First-principles data

Within ωB97M-V//r²SCAN+rVV10, the reaction [C6H7N]* + HfCl4 → [C6H7N]·HfCl4 at a full inhibitor layer of aniline (bound by aniline → aniline*; 3.3 per nm²) on fluorine-functionalized amorphous HfO₂ at a coverage of 6.7 F/nm² (1.19 nm² cell) (remark: not checked against measurements; one patch of a glass that a learned potential made; the slab has a lower form) is found to have an energy of the adsorbed products relative to the separated reactants of -0.44 eV and a reaction energy from the separated reactants to the separated products of 0.91 eV.